Computed values

hafnium vanadium iodide HfVI<sub>6</sub> [P-31m] / PET-OMat-S+D3(BJ) (machine-learned potential) (remark: not the ground state) / bulk modulus 12 GPa
ordered Ga<sub>0.75</sub>Al<sub>0.25</sub>As<sub>0.75</sub>Sb<sub>0.25</sub> [R3m] / GAM / bulk modulus 50 GPa
Ti3Rh2Pt [P4/mmm] / SOGGA11 / bulk modulus 186 GPa
BaPtSeO<sub>6</sub> [P312] / PET-OMat-S (machine-learned potential) / bulk modulus 97 GPa
Mo-Cu-Al compound MoCuAl [I4mm] / DFT (PBEsol) / bulk modulus 180 GPa
Sc2CdGa3 [P3m1] / PET-OMat-S (machine-learned potential) / bulk modulus 74 GPa
GeSb<sub>2</sub>Se<sub>2</sub>Te<sub>2</sub> [R-3m] / DFT (PBEsol) / bulk modulus 57 GPa
BaAgBiS₃ [P2₁/m] / DFT (PBEsol) / bulk modulus 48 GPa
Al<sub>5</sub>N<sub>2</sub>PAs<sub>2</sub> [R3m] / PET-OMAD-S (machine-learned potential) / bulk modulus 94 GPa
ordered Mg<sub>0.2</sub>Cd<sub>0.2</sub>Zn<sub>0.6</sub>Te [R3m] / DFT (PBEsol) / bulk modulus 45 GPa
Co-Pd-Pt compound Co<sub>4</sub>Pd<sub>3</sub>Pt [I4/mmm] / MACE-MPA-0 (machine-learned potential) / bulk modulus 192 GPa
indium aluminum antimonide InAl<sub>2</sub>Sb<sub>3</sub> [I-4m2] / PET-OMAD-S (machine-learned potential) / bulk modulus 47 GPa
sodium potassium iodide NaK<sub>2</sub>I<sub>3</sub> [I4/mmm] / PET-MAD-S 1.6 (machine-learned potential) / bulk modulus 14 GPa
Mn<sub>2</sub>SiMoC<sub>4</sub> [P3m1] / PET-OMat-S (machine-learned potential) / bulk modulus 215 GPa
Ta-Nb-Mo compound TaNbMo<sub>3</sub> [R3m] / DFT (PBEsol) / bulk modulus 246 GPa
Al<sub>3</sub>GaSiO<sub>8</sub> [Cm] / DFT (PBEsol) / bulk modulus 187 GPa